{"compound": "TiFe", "space_group": "Cmmm, no. 65", "system": "constrained to the MnFe lattice", "method": "r2SCAN", "remark": "doubtful: it relaxed to a cell whose proportions differ from the given one's by over 8%", "frequency of the lowest Γ-point optical mode (negative values denote imaginary frequencies) [cm⁻¹]": 129.0}
{"compound": "NbNi3", "space_group": "Pm-3n, no. 223", "method": "HSE06", "frequency of the lowest Γ-point optical mode (negative values denote imaginary frequencies) [cm⁻¹]": 98.36}